Compound & Space group & Case & Method & Result & experimental value \\
\hline
PdAuO$_{2}$ & P6$_{3}$/mmc & Au$_{\mathrm{Pd}}^{0}$, 32-atom cell & rev-vdW-DF2 & mean density of states in a window of roughly ±0.4 eV centred on E$_{F}$ 0.551 states/eV per atom & - \\
MgZrPd$_{2}$ & Fm$\bar{3}$m & - & mBEEF & mean density of states in a window of roughly ±0.2 eV centred on E$_{F}$ 0.590 states/eV per atom; average v$_{F}$ 5.618 10⁵ m/s & - \\
CuSO$_{4}$ & P$\bar{4}$2c & - & vdW-DF & mean density of states in a window of roughly ±0.4 eV centred on E$_{F}$ 0.497 states/eV per atom; spin polarisation of the electronic states near the Fermi level -45.94 %; maximum atom-resolved spin moment 0.552 μB & CuSO4 (Pnma): ordered moment 0.83 μB (for Cu, 4.2 K) \\
BaCa$_{3}$Pt$_{6}$Cu$_{2}$ & R3m & - & r2SCAN meta-GGA & density ρ 11.48 g/cm3; nearest-neighbor distance averaged over all atoms 2.772 Å; a 5.537 Å; lattice constant c 25.41 Å; Ca–neighbour distance averaged over the 16 closest atoms 3.205 Å; Ba–neighbour distance averaged over the 16 closest atoms 3.244 Å & - \\